Calculated properties

amorphous InGaZnO4, Ga atom (bonded to 4 O; to 5 O without the defect; 2.48 Å from the defect) at an O vacancy (charge 0; the missing O was bonded to 2 Ga and 1 Zn; nearest metals Ga at 1.3 Å, Zn at 1.9 Å, Ga at 2.5 Å, Ga at 3.1 Å and Zn at 3.4 Å)
functional: HSE06 on r²SCAN geometries
remark: such values missed their lab check; a learned potential made the glass
quadrupole coupling C_Q of ⁷¹Ga: 11.5 MHz